SnTl2Se3 (P-1)
functional: rSCAN
remark: doubtful: it includes the strain energy of another functional's geometry
formation energy: -0.46 eV per atom